DFT results

[r2SCAN+rVV10] MgK2Cl4 in #139: ρ = 2.18 g/cm3, E_compound − E_competing phases = 14 meV/atom, atomization energy per atom = 3.55 eV atom⁻¹
[r2SCAN+rVV10] Nb5Sr2O9 in #123: ΔE_f = -2.85 eV atom⁻¹
[r2SCAN] 4H hexagonal perovskite barium rhodate, neutral V_O defect, oxygen chemical potential at its upper limit: E_form = 2.26 eV
[HSE06] InAsTe3 in #160 (remark: without spin-orbit coupling): theoretical energy gap = 0.17 eV